Simulation summary

With PBEsol on r2SCAN+rVV10 geometries, we obtain for a free-standing (100) slab of polar orthorhombic (Pca21) ZrO2 with 6 cation layers (polar axis c, 1×2 cell, bare, doped with 1 Ge for Zr per 51 Å² cell, dopants in the second cation layer) (remark: the same calculation in r2SCAN+rVV10 missed its lab check; includes the doped film's leaving its phase; includes the doped film's leaving its phase with the dopants in the middle) a segregation energy from the film's middle (negative if favorable) of -0.010 eV per Ge.
With HSE06 on r2SCAN+rVV10 geometries, we obtain for antipolar orthorhombic (Pbca) HfO2 with Ca on 3.12% of the cation sites and compensating vacancies on 1.56% of the O sites (clamped to the polar phase's (111) plane at +1% biaxial strain, in its own lowest orientation, one quasi-random Hf31CaO63 cell) (remark: not checked against measurements) a computed electronic band gap (counting any defect levels) of 5.57 eV.
Calculations on a C atom occupying an O lattice site paired with an O monovacancy in bixbyite indium(III) oxide (charge +1, spin 1/2, about C1 symmetry, nucleus: O with 4 In at 2.12 to 2.26 Å, 2.92 Å from the atom with the most spin) with hybrid DFT (HSE06) (remark: this charge is never the stable one) yield an isotropic part of the ¹⁷O hyperfine tensor of -26.8 MHz, a uniaxial hyperfine constant b of the oxygen-17 nucleus (A∥ = a + 2b) of -8.73 MHz, a ¹⁷O quadrupolar coupling constant C_Q of 1.86 MHz, an EFG asymmetry parameter η of 0.77, an integrated spin magnetization in the atom's Voronoi volume of 0.049 electrons and a PAW-sphere s spin population of the atom of 0.003 electrons.
With DFT (r2SCAN), we obtain for TaN (tantalum mononitride) (P-6m2) (WC-type, [0001] tension under a constant hydrostatic tensile stress of 2 GPa, other stress components relaxed, stress and strain relative to the hydrostatic state) (remark: past the first instability in r2SCAN) a transverse strain ε_⊥ orthogonal to [2-1-10] and the load under an applied tensile strain of 32.5% of -1.7 %, a transverse strain ε_⊥ orthogonal to [2-1-10] and the load under an applied tensile strain of 35% of -1.7 % and a transverse strain ε_⊥ orthogonal to [2-1-10] and the load under an applied tensile strain of 37.5% of -1.8 %.